Ta6W5Ru in Immm, No. 71, neutral H at an interstitial site (H_i), 24-atom cell | r2SCAN+SOC | DOS near EF (about ±0.4 eV): 0.470 states/eV per atom